[r2SCAN meta-GGA] GaAs, S_As–H_i center, spin-polarized, total moment 0 μB at charge state +2 and 1 μB at charge state +1, not the lowest-energy structure but a metastable one at charge state +1 (remark: one charge is never the lowest (negative U); the pair isn't bound at some charges; such energies were too low in their lab check): vertical defect-to-conduction-band transition energy, initial charge +1 = 0.65 eV, photon energy of vertical emission on hole capture at charge +1, if radiative = 0.31 eV
[r2SCAN meta-GGA] β-Si3N4 in P6_3/m, hexagonal, B_Si–O_N center, 3-coordinate N site, mean N–Si bond length 1.74 Å, spin-only moments 1 μB (charge -1) and 0 μB (charge -2), charge -2 in a higher-lying local minimum (remark: one charge is never the lowest (negative U); the pair isn't bound at some charges; such energies were too low in their lab check): vertical defect-to-conduction-band transition energy, initial charge -2 = 2.17 eV, photon energy of vertical emission on hole capture at charge -2, if radiative = 2.82 eV